Simulation summary

When the (001) surface of Ag2Ga2TeS3 in C2 (ending in S over Ga, from the bulk band edges) is calculated with r2SCAN meta-GGA, the conduction band minimum below the vacuum level is 4.70 eV.
We ran r2SCAN meta-GGA on $\mathrm{P_{Ge}}$–$\mathrm{P_{Ge}}$ in zinc-blende Si$_{0.5}$Ge$_{0.5}$ (an ordered alloy) (remark: P_Ge–P_Ge can rearrange into a lower defect) and found that its E$_{bind}$ (($\mathrm{P_{Ge}}$–$\mathrm{P_{Ge}}$)$^{2+}$ from $\mathrm{P_{Ge}}^{+}$ + $\mathrm{P_{Ge}}^{+}$, > 0 is attractive) is -0.32 eV.
When C on N's site in ScGa7N8 in Cm (site 2a at 0.69 0 0.0) is calculated with r²SCAN with HSE06 band edges (remark: further charges may be stable), the 300 K emission peak width (FWHM) for capture of a CBM electron by the 0 charge state is 0.37 eV.
We ran r²SCAN+rVV10 with HSE06 band edges on the $\mathrm{Ti_{Al}}$ defect in Al$_2$Se$_3$ in Cc (site 4a at 0.03 0.25 0.5) and found that its number of unpaired spins in charge state +1 is 0.00, its number of unpaired spins in charge state 0 is 1 and its number of unpaired spins in charge state -1 is 2.
When the $\mathrm{Pt_{i}}$ defect in Li$_2$PtH$_6$ in Fm$\bar{3}$m is calculated with DD-RSH-CAM (remark: further charges may be stable), the ε(4+/3+) − E$_v$ is 1.96 eV, the E$_c$ − ε(4+/3+) is 2.95 eV, the ε(3+/2+) − E$_v$ is 2.04 eV, the E$_c$ − ε(3+/2+) is 2.87 eV, the ε(2+/+) − E$_v$ is 2.51 eV and the E$_c$ − ε(2+/+) is 2.40 eV.
We ran r2SCAN meta-GGA on the (0001) facet of La$_6$WO$_{12}$ in R$\bar{3}$ (top layer 3 O, then 3 O and 3 La) and found that its computed E$_g$(surface) is 3.36 eV.
We ran r2SCAN meta-GGA on the (001) facet of LaNi$_2$Si$_2$ in I4/mmm (top layer Si, then 2 Ni and, on the other side, top layer La, then Si) and found that its mean surface excess energy per unit area is 1.47 J m-2 and its average of the principal surface stresses (mean of both faces, tension positive) is 0.9 N/m.
We ran r2SCAN meta-GGA on the (100) facet of MnSn$_2$ in I4/mcm (top layer 0.25 Sn (out of Sn), then Mn, Sn, Sn, Mn, Sn and Sn and, on the other side, top layer 0.75 Sn (out of Sn), then Sn) and found that its mean surface excess energy per unit area is 0.91 J m-2 and its average of the principal surface stresses (mean of both faces, tension positive) is 0.0 N/m.
When $\mathrm{Mn_{Ga}}$–$\mathrm{In_{Ga}}$ in GaN is calculated with HSE06 hybrid DFT, the ε(2+/+) − E$_v$ is 0.42 eV, the E$_c$ − ε(2+/+) is 2.77 eV, the ε(+/0) − E$_v$ is 0.86 eV, the E$_c$ − ε(+/0) is 2.34 eV, the ε(0/-) − E$_v$ is 1.75 eV and the E$_c$ − ε(0/-) is 1.45 eV.
When a self-trapped hole polaron in Ag$_2$ZnIn$_2$S$_5$ in Cm is calculated with r2SCAN meta-GGA (remark: no self-trapped carrier was found), the self-trapping energy E$_{ST}$ is 0.00 eV.
We ran HSE06 hybrid DFT on the $\mathrm{H_{i}}$ defect in AuGaS$_2$ in Cc and found that its ε(+/-) − E$_v$ is 1.47 eV and its E$_c$ − ε(+/-) is 0.68 eV.
When a Ho-on-Cu antisite in orthorhombic CuHoS2 in Pnma, #62 (in the growth environment that most promotes this defect) is calculated with r²SCAN with HSE06 band edges, the formation energy in the +2 charge state with the Fermi level at the valence band maximum is 0.41 eV, the formation energy in the 0 charge state with the Fermi level at the valence band maximum is 4.73 eV, the formation energy in the -1 charge state with the Fermi level at the valence band maximum is 7.38 eV, the formation energy in the -2 charge state with the Fermi level at the valence band maximum is 10.20 eV and the formation energy in the -3 charge state with the Fermi level at the valence band maximum is 13.53 eV.
We ran r2SCAN meta-GGA on the (101) facet of TbPtAl in Pnma (top layer TbPt, then Tb) and found that its average surface stress (f$_{xx}$ + f$_{yy}$)/2 (positive in tension) is 2.0 N/m.
We ran HSE06 hybrid DFT on the (110) facet of Y$_3$TaO$_7$ in C222$_1$ (top layer O, then 2 O, from the bulk band edges) and found that its ionization energy is 7.04 eV.
When the $\mathrm{V_{Ba}}$ defect in BaIn$_2$O$_4$ in P2$_1$/m (in the growth that favours it most) is calculated with r²SCAN with HSE06 band edges, the formation energy for E$_F$ in the middle of the band gap is 2.25 eV.
When the $\mathrm{Li_{Sr}}$ defect in Ruddlesden–Popper Sr$_3$Ti$_2$O$_7$ (site 4e at 0 0 0.18) is calculated with DD-RSH-CAM (remark: further charges may be stable), the ε(2+/-) − E$_v$ is 1.79 eV and the E$_c$ − ε(2+/-) is 2.88 eV.
When titanium dissolved at low concentration in MnP-type PdGe is calculated with r2SCAN meta-GGA (remark: it replaces Pd), the enthalpy of solution at saturation is 0.84 eV and the volume change is 1.8 Å³ per solute atom.
When the (001) facet of kesterite Cu$_2$MgSnSe$_4$ (top layer Cu (out of CuSn), then 2 Se) is calculated with r2SCAN meta-GGA, the electron work function is 6.23 eV.
When F on O's site in thortveitite (Sc2Si2O7) in C2/m (site 8j at 0.24 0.16 0.21, in the growth that favours it most) is calculated with r²SCAN with HSE06 band edges, the formation energy in the +1 charge state with the Fermi level at the valence band maximum is -3.23 eV, the formation energy in the 0 charge state with the Fermi level at the valence band maximum is 1.93 eV and the formation energy in the -1 charge state with the Fermi level at the valence band maximum is 7.24 eV.
When the $\mathrm{H_{i}}$ defect in ordered In$_{0.5}$Al$_{0.5}$Sb in I$\bar{4}$2d is calculated with HSE06 hybrid DFT, the ε(+/-) − E$_v$ is 0.66 eV and the E$_c$ − ε(+/-) is 0.66 eV.
We ran r2SCAN meta-GGA on the (100) facet of La$_3$Nb$_8$O$_{24}$ in C2/m (top layer half a plane of O, then O and, on the other side, top layer half a plane of O, then Nb$_2$O$_2$) and found that its mean surface excess energy per unit area is 1.04 J m-2 and its average of the principal surface stresses (mean of both faces, tension positive) is 0.5 N/m.
We ran HSE06 hybrid DFT on the (11-20) surface of Ba(BF4)(PF6) in P-62m (ending in 4 F over 2 F, FP2 and 2 F, from the bulk band edges) and found that its ionization energy is 12.00 eV.
We ran r²SCAN+rVV10 on a self-trapped electron in La3CuSnSe7 in P63 (remark: no self-trapped carrier was found) and found that its self-trapping energy E$_{ST}$ is 0.00 eV.
When LaPS in Pnma is calculated with r2SCAN meta-GGA, the computed minimum vertical gap between the valence and conduction bands is 0.84 eV.